Calculations on B on Al's site next to Sc on Al's site in wurtzite AlN (P63mc) (charge +1, spin 1/2, about Cs symmetry, nucleus: N with 1 B at 1.48 Å, 2 Al at 1.93 Å and 1 Sc at 2.12 Å, 3.25 Å from the atom with the most spin) with DD-PBE0 on HSE06 geometries yield an isotropic part of the nitrogen-14 hyperfine tensor of 1.42 MHz, a nitrogen-14 anisotropic hyperfine parameter (A∥ − a)/2 of 1.32 MHz, a ¹⁴N nuclear quadrupole coupling constant of 1.06 MHz and a spin-up minus spin-down electron count in the atom's Voronoi cell of 0.022 electrons. With DFT-HSE06, we obtain for a H–C defect pair (Hᵢ–C_N) in hexagonal BN (at the measured lattice, charge -1, spin 1/2, about C3v symmetry, nucleus: N with 3 B at 1.43 to 1.48 Å, 2.3 Å from the atom with the most spin, mean of 3 alike) (remark: this charge is never the stable one) an isotropic part of the nitrogen-14 hyperfine tensor of 3.64 MHz, a nitrogen-14 anisotropic hyperfine parameter (A∥ − a)/2 of 0.90 MHz, a ¹⁴N nuclear quadrupole coupling constant of -0.39 MHz, a ηQ of 0.49, a spin-up minus spin-down electron count in the atom's Voronoi cell of 0.018 electrons and a s contribution to the site's PAW-sphere spin magnetisation of 0.001 electrons. Calculations on a Ca–As defect pair (CaGa–AsN) in gallium nitride (GaN) (charge 0, spin 1/2, about C3v symmetry, nucleus: N with 3 Ga at 1.88 to 1.91 Å and 1 Ca at 2.19 Å, 3.52 Å from the atom with the most spin, mean of 3 alike) with DFT-HSE06 yield an isotropic part of the nitrogen-14 hyperfine tensor of 1.50 MHz, a nitrogen-14 anisotropic hyperfine parameter (A∥ − a)/2 of 1.08 MHz, a ¹⁴N nuclear quadrupole coupling constant of -2.95 MHz, a ηQ of 0.13, a spin-up minus spin-down electron count in the atom's Voronoi cell of 0.019 electrons and a s contribution to the site's PAW-sphere spin magnetisation of 0.001 electrons.